First-principles data

Formula	Space group	System	experiment	Method	Remark	Result
CoTeO	P4/nmm	-	-	r²SCAN	-	density of states N(E) averaged over approximately E<sub>F</sub> ± 0.4 eV 0.471 states/eV per atom
rhombohedral BiScSrBaO<sub>6</sub>	R3	-	-	DFT-LDA	doubtful: it includes the strain energy of another functional's geometry	heat of formation -2.79 eV/atom
triclinic C<sub>6</sub>H<sub>12</sub>N<sub>4</sub>O<sub>8</sub>Si	P-1	-	-	TPSSh	-	calculated energy band gap 4.43 eV
tetragonal In<sub>7</sub>P<sub>5</sub>As<sub>2</sub>	I-4m2	(100) biaxial strain, ε = +1.5%	-	r²SCAN	-	energy difference ΔE with respect to the unstrained lattice 4.690 meV atom⁻¹; average in-plane stress (σ<sub>xx</sub> + σ<sub>yy</sub>)/2 (tensile > 0) 1.890 GPa
rhombohedral NiCo<sub>3</sub>	R-3m	-	-	MEAM (force field)	-	average volume per atom 11.0 Å^3/atom
tetragonal CuSr<sub>2</sub>LiO<sub>4</sub>	P4/mmm	-	-	r²SCAN	-	m<sub>h</sub>* (harmonic average over directions) 1.019 m₀
rhombohedral PAt<sub>3</sub>	R-3	-	-	r²SCAN+D3(BJ)	-	bulk elastic modulus 9 GPa
rhombohedral Ru<sub>3</sub>Ti<sub>2</sub>Zr<sub>2</sub>N<sub>7</sub>	R3m	-	-	PET-OMat-S (machine-learned potential)	-	heat of formation -0.79 eV/atom
tetragonal Ir<sub>3</sub>Si	I4/mcm	(110) biaxial strain, ε = -2%	-	r²SCAN	doubtful: the average over energy may be far from the value at the Fermi level itself, and can even change the other way	density of states N(E) averaged over approximately E<sub>F</sub> ± 0.2 eV 0.544 states/eV per atom
monoclinic FeSi<sub>2</sub>	C2/m	-	FeSi2 (Cmce): Young's modulus = 205 GPa	r²SCAN	-	density of states N(E) averaged over approximately E<sub>F</sub> ± 0.2 eV 0.302 states/eV per atom; G<sub>Hill</sub> 126.9 GPa; Young's modulus E in the Hill approximation 309.2 GPa; energy relative to the Cmce phase 135.9 meV atom⁻¹; ν<sub>H</sub> 0.218; longitudinal sound velocity v<sub>l</sub> (polycrystalline) 8.263 km/s
rhombohedral Al<sub>3</sub>RhMg<sub>2</sub>	R-3m	pressure: 15 GPa	-	r²SCAN	-	a-axis lattice constant 5.047 angstrom; unit cell dimension c 12.07 angstrom; crystallographic density D<sub>x</sub> 4.349 g cm⁻³; average nearest-neighbour interatomic distance 2.616 angstrom; shortest Al–neighbor distance in the first coordination shell 2.484 angstrom; longest center-to-vertex distance in the Al coordination polyhedron 2.957 angstrom
β-Lu<sub>2</sub>Si<sub>2</sub>O<sub>7</sub>	-	pressure: 3 GPa	Lu2Si2O7 (C2/m): refractive index = 1.74 (Ce-doped)	HSE06+BSE	doubtful	E<sub>b</sub> (lowest direct exciton) 1.097 eV; lowest dipole-allowed exciton energy 5.482 eV; BSE refractive index at 589 nm 1.845
rhombohedral Zn<sub>3</sub>Mg<sub>2</sub>SSe<sub>4</sub>	R3m	-	-	HSE	-	calculated energy band gap 2.68 eV
SrCaTiO4	Cmcm	on the lattice of SrCaGeO4	-	mBJ	-	calculated smallest direct gap 3.084 eV
cubic TiZr<sub>3</sub>O<sub>8</sub>	P-43m	(001) biaxial strain, ε = +1.2%	-	MN15-L	doubtful	m<sub>h</sub>* (harmonic average over directions) 2.532 m₀
Pt4MgGa5	Cm	-	-	DFT-LDA	-	density of states N(E) averaged over approximately E<sub>F</sub> ± 0.2 eV 0.269 states/eV per atom
tetragonal ZnAg<sub>2</sub>GeS<sub>4</sub>	I-42m	-	-	BEEF-vdW	doubtful	m<sub>h</sub>* (harmonic average over directions) 0.335 m₀
orthorhombic CaCd<sub>3</sub>O<sub>4</sub>	Cmmm	-	-	HSE	-	a-axis lattice constant 6.678 angstrom; lattice constant b 9.467 angstrom; unit cell dimension c 3.368 angstrom; crystallographic density D<sub>x</sub> 6.885 g cm⁻³; average nearest-neighbour interatomic distance 2.364 angstrom; shortest Cd–neighbor distance in the first coordination shell 2.359 angstrom
Ta2MoFe	Fm-3m	-	-	r²SCAN	-	average volume per atom 15.4 Å^3/atom
trigonal GaAlN<sub>2</sub>	P3m1	uniaxial [11-20] strain of +1.2%	-	HSE	-	conduction-band effective mass 0.26 m₀
monoclinic PtZr<sub>3</sub>S<sub>6</sub>Se<sub>2</sub>	C2/m	-	-	HSE	-	calculated energy band gap 1.20 eV
MnPt2Co3	C2/m	+1.5% uniaxial strain along [010]	-	GGA-PBEsol	-	longest center-to-vertex distance in the Mn coordination polyhedron 2.634 angstrom; mean ε<sub>trans</sub> -0.534 %
orthorhombic PbCo<sub>2</sub>La<sub>2</sub>Ge<sub>3</sub>Si<sub>2</sub>	Ima2	-	-	MACE-MPA-0 (machine-learned potential)	-	bulk elastic modulus 89 GPa
rhombohedral Zn<sub>3</sub>CdSe<sub>3</sub>Te	R3m	using the MgZn<sub>3</sub>Se<sub>3</sub>Te cell parameters	-	WC	-	calculated smallest direct gap 0.454 eV
LaZn3O4	Pm-3n	-	-	MS1	-	density of states N(E) averaged over approximately E<sub>F</sub> ± 0.4 eV 0.168 states/eV per atom
PbSn2Se3	Immm	-	-	r²SCAN	-	average volume per atom 28.0 Å^3/atom
Co2PtNi	Amm2	-3% biaxial strain in the (100) plane	-	GGA-PBEsol	doubtful: the average over energy may be far from the value at the Fermi level itself, and can even change the other way	density of states N(E) averaged over approximately E<sub>F</sub> ± 0.2 eV 0.968 states/eV per atom; spin polarization ratio near the Fermi energy -67.66 %
tetragonal InVHf<sub>2</sub>	P4/mmm	ε<sub>biax</sub> = +1% in the (001) plane, all other strains zero	-	r²SCAN	-	density of states N(E) averaged over approximately E<sub>F</sub> ± 0.2 eV 1.003 states/eV per atom; mean carrier speed at the Fermi energy 2.957 10⁵ m/s; energy difference ΔE with respect to the unstrained lattice 3.214 meV atom⁻¹; average in-plane stress (σ<sub>xx</sub> + σ<sub>yy</sub>)/2 (tensile > 0) 2.608 GPa
cubic AgPt<sub>4</sub>Y	F-43m	-	-	PET-OMat-S (machine-learned potential)	-	bulk elastic modulus 161 GPa
monoclinic Mg<sub>3</sub>Cd<sub>3</sub>S<sub>4</sub>Se<sub>2</sub>	C2/m	-	-	N12-SX	-	calculated smallest direct gap 1.965 eV
tetragonal UGeTe	I4/mmm	-	-	GGA-PBEsol	-	heat of formation -0.45 eV/atom
α-KrF<sub>2</sub>	I4/mmm	pressure: 2 GPa	-	rVV10	doubtful	m<sub>h</sub>* (harmonic average over directions) 2.406 m₀